Formula & Symmetry & Case & Functional & Energy relative to the unstrained cell [meV/atom] & Mean in-plane stress, positive in tension [GPa] \\
\hline
orthorhombic BaPbZr2O6 & Amm2 & +1.2% equibiaxial strain in (001) & PET-OMat-S (machine-learned potential) & 3.453 & 3.091 \\
orthorhombic TiSiO4 & Pmma & +0.75% equibiaxial strain in (001) & vdW-DF-cx & 0.531 & 0.614 \\